First-principles data

| crystal | case | theory | remark | adiabatic electron affinity [eV] |
|---|---|---|---|---|
| gaseous Ir(acac) | name: (acetylacetonato)iridium | PBE0-D3(BJ)//ωB97X-D3(BJ) | not checked against measurements; a ground state's spin is unsure | 0.67 |